First-principles data

In2AlBSb4 (Amm2) by PET-OMAD-S (machine-learned potential) -> wavenumber of the lowest-lying optical phonon at the Brillouin zone centre (negative if imaginary) 35.63 cm^-1